Calculated properties

rhombohedral cobalt oxyhydroxide (CoO(OH)) (space group R3m, #160) by DFT (r2SCAN) -> calculated VBM–CBM gap 1.71 eV
tetragonal CsPd4P3 (space group P4/mmm, #123) by DFT (r2SCAN) -> density 6.60 g/cm^3, energy of cohesion 3.88 eV per atom, DOS at EF 0.49 per eV per atom
orthorhombic Zn(NH3)CN2 (space group P212121, #19) by r²SCAN+rVV10 -> bulk modulus K 24 GPa
monoclinic CaAg2(CN)4 (space group P2/m, #10) by TASK -> calculated VBM–CBM gap 3.33 eV